First-principles data

According to r2SCAN + T-matrix and Boltzmann transport, substitutional Sb on the P site (SbP) in cubic BP (neutral, defect concentration 1 × 10²⁰ cm⁻³) (remark: this method missed its lab check) has a lattice thermal conductivity (T = 300 K, boundary mean free path Λ$_{b}$ = 20 nm) of 27.3 W/m·K, a lattice thermal conductivity (T = 300 K, boundary mean free path Λ$_{b}$ = 100 nm) of 59.6 W/m·K and a lattice thermal conductivity (T = 300 K, boundary mean free path Λ$_{b}$ = 1000 nm) of 93.5 W/m·K.
According to r2SCAN + T-matrix and Boltzmann transport, Sr on Si's site in 3C-SiC (F-43m) (charge +2, 2 unpaired electrons, no free-carrier scattering) (remark: this method missed its lab check on dopants that give free carriers; the defect's scattering is probably a little low; leaves out scattering by the defect's spin or reorientation; may not be converged in the phonon mesh; rough, as it's largely extrapolated to long waves) has a lattice thermal conductivity (LTC) with 1 × 10^21 defects/cm^3 at T = 300 K of 52.6 W/m·K.
At the PBEsol (partly with r2SCAN force constants) + T-matrix and Boltzmann transport level, substitutional Mg on the Be site (MgBe) in bromellite (BeO) (direction-averaged, at a neutral defect density of 1e20 cm^-3) (remark: the same calculation in r2SCAN missed its lab check) shows a lattice thermal conductivity (T = 300 K, boundary mean free path Λ$_{b}$ = 20 nm) of 46.3 W/m·K, a lattice thermal conductivity (T = 300 K, boundary mean free path Λ$_{b}$ = 100 nm) of 103 W/m·K and a lattice thermal conductivity (T = 300 K, boundary mean free path Λ$_{b}$ = 1000 nm) of 165 W/m·K.
At the r2SCAN + T-matrix and Boltzmann transport level, the Si interstitial (Si$_{\mathrm{i}}$) in zinc-blende InP (charge +2, defect conc. 1E20 cm-3, w/o free-carrier scattering) (remark: this method missed its lab check on dopants that give free carriers; the defect's scattering is probably a little low) shows a lattice thermal conductivity (T = 300 K, boundary mean free path Λ$_{b}$ = 20 nm) of 3.31 W/m·K, a lattice thermal conductivity (T = 300 K, boundary mean free path Λ$_{b}$ = 100 nm) of 6.72 W/m·K and a lattice thermal conductivity (T = 300 K, boundary mean free path Λ$_{b}$ = 1000 nm) of 14.3 W/m·K.
According to PBEsol (partly with r2SCAN force constants) + T-matrix and Boltzmann transport, substitutional Y on the Ga site (YGa) in ZnInGaO$_{4}$ (R3m) (ordered model, charge q = 0, n$_{def}$ = 1×10²⁰ cm⁻³) (remark: the same calculation in r2SCAN missed its lab check; the real, disordered material conducts heat much less well) has an in-plane (⊥ c) lattice thermal conductivity at 300 K of 22.9 W/m·K and a κ$_{ph}$(300 K) along c of 17.6 W/m·K.
At the HSE06 (partly with r2SCAN force constants) + T-matrix and Boltzmann transport level, S on O's site in wurtzite ZnO (P63mc) (neutral, 1e20 defects/cm³, averaged over directions) (remark: the same calculation in r2SCAN missed its lab check) shows a LTC at 300 K with the defect modelled solely by its mass difference ΔM of 53.6 W/m·K and a lattice thermal conductivity at 300 K with defect scattering from force-constant changes only of 46.2 W/m·K.
According to r2SCAN + T-matrix and Boltzmann transport, substitutional As on the In site (AsIn) in cubic In$_{2}$O$_{3}$ (In site with S$_{6}$ symmetry, charge state +2, free-carrier scattering neglected, defect concentration 1 × 10²⁰ cm⁻³) (remark: this method missed its lab check on dopants that give free carriers) has a LTC at 300 K with the defect modelled solely by its mass difference ΔM of 13.2 W/m·K.
According to PBEsol (partly with r2SCAN force constants) + T-matrix and Boltzmann transport, substitutional As on the Al site (AsAl) in wurtzite AlN (charge state -2, off-center As, phonon-carrier scattering neglected, directionally averaged) (remark: the same calculation in r2SCAN missed its lab check on dopants that give free carriers; the defect's scattering is probably a little low; from a small supercell, whose images affect the defect strongly) has a κ$_{lat}$(300 K) at a defect concentration of 1×10¹⁷ cm⁻³ of 310 W/m·K, a lattice thermal conductivity at 300 K for a defect concentration of 1 × 10¹⁸ cm⁻³ of 293 W/m·K, a κ$_{ph}$ (T = 300 K, n$_{def}$ = 1 × 10¹⁹ cm⁻³) of 210 W/m·K and a lattice thermal conductivity κ$_{L}$ (300 K, 1e20 defects/cm³) of 82.3 W/m·K.
According to HSE06 (partly with r2SCAN force constants) + T-matrix and Boltzmann transport, H on C's site in C (Fd-3m) (charge +1, H relaxed off the site, no free-carrier scattering, 1e20 defects/cm³) (remark: the same calculation in r2SCAN missed its lab check on dopants that give free carriers; from a small supercell, whose images affect the defect strongly) has a lattice thermal conductivity (T = 300 K, boundary mean free path Λ$_{b}$ = 20 nm) of 61.4 W/m·K, a lattice thermal conductivity (T = 300 K, boundary mean free path Λ$_{b}$ = 100 nm) of 158 W/m·K and a lattice thermal conductivity (T = 300 K, boundary mean free path Λ$_{b}$ = 1000 nm) of 327 W/m·K.
According to PBEsol (partly with r2SCAN force constants) + T-matrix and Boltzmann transport, substitutional C on the O site (CO) in alpha-Al$_{2}$O$_{3}$ (R$\bar{3}$c) (charge state -1, 1 unpaired electron, free-carrier scattering neglected, defect concentration 1×10²⁰ cm⁻³, directionally averaged) (remark: the same calculation in r2SCAN missed its lab check on dopants that give free carriers; the defect's scattering is probably a little low; leaves out scattering by the defect's spin or reorientation) has a lattice thermal conductivity at 300 K with defect scattering from force-constant changes only of 33.9 W/m·K.
According to PBEsol (partly with r2SCAN force constants) + T-matrix and Boltzmann transport, the C interstitial (C$_{\mathrm{i}}$) in cubic BAs (F$\bar{4}$3m) (q = +1, S = 1/2, no scattering by free electrons or holes) (remark: the same calculation in r2SCAN missed its lab check on dopants that give free carriers; leaves out scattering by the defect's spin or reorientation; from a small supercell, whose images affect the defect strongly) has a κ$_{lat}$(300 K) at a defect concentration of 1×10¹⁷ cm⁻³ of 1240 W/m·K, a lattice thermal conductivity at 300 K for a defect concentration of 1 × 10¹⁸ cm⁻³ of 1080 W/m·K, a κ$_{ph}$ (T = 300 K, n$_{def}$ = 1 × 10¹⁹ cm⁻³) of 545 W/m·K, a lattice thermal conductivity κ$_{L}$ (300 K, 1e20 defects/cm³) of 149 W/m·K and a lattice thermal conductivity (LTC) with 1 × 10^21 defects/cm^3 at T = 300 K of 45.8 W/m·K.
According to PBEsol (partly with r2SCAN force constants) + T-matrix and Boltzmann transport, substitutional Al on the Ga site (AlGa) in zinc-blende GaP (F$\bar{4}$3m) (neutral, defect concentration 1 × 10²⁰ cm⁻³) (remark: the same calculation in r2SCAN missed its lab check) has a LTC at 300 K with the defect modelled solely by its mass difference ΔM of 71.8 W/m·K and a lattice thermal conductivity at 300 K with defect scattering from force-constant changes only of 95.1 W/m·K.
At the r2SCAN + T-matrix and Boltzmann transport level, substitutional Pd (PdSi) in diamond cubic Si (Fd$\bar{3}$m) (neutral, defect concentration 1 × 10²⁰ cm⁻³) (remark: this method missed its lab check; rough, as its electronic state depends on the k-points; rough, as an atom is too loosely held to be harmonic) shows a LTC at 300 K with the defect modelled solely by its mass difference ΔM of 81.6 W/m·K and a lattice thermal conductivity at 300 K with defect scattering from force-constant changes only of 39.3 W/m·K.
At the r2SCAN + T-matrix and Boltzmann transport level, substitutional Si on the N site (SiN) in wurtzite GaN (defects of charge -1, no scattering by free electrons or holes, mean over crystal directions) (remark: this method missed its lab check on dopants that give free carriers; the defect's scattering is probably a little low; the change in the bonds probably reaches beyond the atoms calculated) shows a κ$_{lat}$(300 K) at a defect concentration of 1×10¹⁷ cm⁻³ of 240 W/m·K, a lattice thermal conductivity at 300 K for a defect concentration of 1 × 10¹⁸ cm⁻³ of 237 W/m·K, a κ$_{ph}$ (T = 300 K, n$_{def}$ = 1 × 10¹⁹ cm⁻³) of 213 W/m·K, a lattice thermal conductivity κ$_{L}$ (300 K, 1e20 defects/cm³) of 130 W/m·K and a lattice thermal conductivity (LTC) with 1 × 10^21 defects/cm^3 at T = 300 K of 51.6 W/m·K.
At the HSE06 (partly with r2SCAN force constants) + T-matrix and Boltzmann transport level, substitutional P on the Mg site (PMg) in rock-salt MgO (charge +3, defect conc. 1E20 cm-3, w/o free-carrier scattering) (remark: the same calculation in r2SCAN missed its lab check on dopants that give free carriers) shows a LTC at 300 K with the defect modelled solely by its mass difference ΔM of 54.0 W/m·K.
At the PBEsol (partly with r2SCAN force constants) + T-matrix and Boltzmann transport level, Te on As's site in zinc-blende GaAs (F-43m) (charge +1, no free-carrier scattering, 1e20 defects/cm³) (remark: the same calculation in r2SCAN missed its lab check on dopants that give free carriers; the defect's scattering is probably a little low) shows a lattice thermal conductivity (T = 300 K, boundary mean free path Λ$_{b}$ = 20 nm) of 5.38 W/m·K, a lattice thermal conductivity (T = 300 K, boundary mean free path Λ$_{b}$ = 100 nm) of 10.8 W/m·K and a lattice thermal conductivity (T = 300 K, boundary mean free path Λ$_{b}$ = 1000 nm) of 19.2 W/m·K.